Computed values

1. InGa₂AlAs₄ (R3m), using the InGa₂AlP₄ cell parameters: PBEsol lowest zone-center optical phonon frequency (negative if imaginary) 27.87 cm-1
2. Zn₂Mg₂SeTe₃ (R3m), [11-20] axis strained uniaxially by -2%: PBEsol (remark: without LO-TO splitting) highest phonon wavenumber at q = 0 (without LO–TO splitting) 291 cm-1
3. CaNiCuSi₂ (I-4m2): r2SCAN (remark: without LO-TO splitting) highest phonon wavenumber at q = 0 (without LO–TO splitting) 361 cm-1
4. RuIr3 (I4/mmm): r2SCAN average DOS within approximately ±0.2 eV of the Fermi level 0.898 states/eV per atom, average electron speed at the Fermi level 6.720 10⁵ m/s, isotropically averaged Drude plasma energy 10.10 eV, ħω_p,ab 10.20 eV, c-axis unscreened plasma energy 9.901 eV, direction-averaged resistivity scaling figure of merit (ρ0λ) 4.002 10⁻¹⁶ Ω m²
5. MgAuZn₂Se₄ (I-42m), biaxially strained by +1.2% in the (001) plane: PET-OMAD-S (machine-learned potential) lowest zone-center optical phonon frequency (negative if imaginary) 38.04 cm-1
6. BaCu3 (R-3m): r2SCAN ρ(300 K) 21.0 μΩ·cm
7. Nb₂S (P4/nmm), ε = +3% along [110], all other strain components zero: HSE06+D3(BJ) calculated E_gap 0.00 eV
8. V₂Ni₄Al₃Ga₃ (I4/mmm): PBEsol ΔHf -0.44 eV atom⁻¹
9. Ni3Zn (Pm-3m): PBEsol mean atomic volume 10.9 Å³ per atom
10. ordered NiAl₁.₅In₀.₅ (Pn-3m): MACE-MPA-0 (machine-learned potential) VRH shear modulus G 41.80 GPa, Young's modulus E in the Hill approximation 109.1 GPa, maximum zone-centre phonon frequency ω_max of the modelled cell 277.5 cm-1, energy of mixing ΔE_mix (reference states: NiIn₂ and NiAl₂, both in space group Fm-3m) 73.29 meV atom⁻¹, Poisson's ratio (Voigt–Reuss–Hill average) 0.305, polycrystalline longitudinal elastic wave velocity vl 5.325 km/s
11. Cs₄CdHgBr₂ (Amm2): PET-MAD-S 1.6 (machine-learned potential) ΔHf -1.12 eV atom⁻¹
12. Cu3In (Pm-3m), on the lattice of Ag3In: r2SCAN calculated E_gap 0.00 eV